Simulation summary

| Formula | Space group | System | Functional | Result |
|---|---|---|---|---|
| Mn2Fe2Co3 | Imm2 | (100) surface, 3.6 Å film | r2SCAN meta-GGA | electronic DOS in a window of about ±0.2 eV centered on the Fermi energy 0.742 states/eV per atom; DOS spin polarization near EF -53.83 %; maximum spin magnetic moment on a single atom 3.841 μB |
| trigonal BaSbAs | P3m1 | (11-20) surface plane, 12.0 Å slab | DFT-LDA | electronic DOS in a window of about ±0.2 eV centered on the Fermi energy 0.370 states/eV per atom |
| tetragonal Al2Pt3Nb | P4/mmm | (101) surface plane, 5.5 Å slab | r2SCAN meta-GGA | electronic DOS in a window of about ±0.2 eV centered on the Fermi energy 0.477 states/eV per atom |
| cubic ZnRhScMg | F-43m | (110) surface plane, 9.0 Å slab | r2SCAN meta-GGA | electronic DOS in a window of about ±0.2 eV centered on the Fermi energy 0.654 states/eV per atom |
| Ca3Y | P4/nmm | (110) surface, 8.0 Å film | WC | electronic DOS in a window of about ±0.2 eV centered on the Fermi energy 1.355 states/eV per atom |
| Sc3GaO | P63/mmc | (10-10) surface, 21.0 Å film | r2SCAN meta-GGA | electronic DOS in a window of about ±0.2 eV centered on the Fermi energy 0.967 states/eV per atom |
| monoclinic Ti3Hf2Ge4 | P21/c | (010) surface plane, 13.7 Å slab | r2SCAN meta-GGA | electronic DOS in a window of about ±0.2 eV centered on the Fermi energy 0.678 states/eV per atom |
| tetragonal AlZn | P4/mmm | (110) surface plane, 9.9 Å slab | SOGGA | electronic DOS in a window of about ±0.2 eV centered on the Fermi energy 0.381 states/eV per atom |
| rhombohedral Sn2Ni3Au2 | R-3m | (0001) surface plane, 13.5 Å slab | r2SCAN meta-GGA | electronic DOS in a window of about ±0.2 eV centered on the Fermi energy 0.444 states/eV per atom |
| tetragonal ZnCa4Ba | P4/mmm | - | HSE06 hybrid DFT | electronic DOS in a window of about ±0.2 eV centered on the Fermi energy 1.026 states/eV per atom |
| rhombohedral La2SbSe | R-3m | (11-20) surface plane, 11.1 Å slab | r2SCAN+SOC | electronic DOS in a window of about ±0.2 eV centered on the Fermi energy 0.528 states/eV per atom |
| MoRu2Al | P4/mmm | (110) surface, 6.3 Å film | DFT (PBEsol) | electronic DOS in a window of about ±0.2 eV centered on the Fermi energy 0.885 states/eV per atom |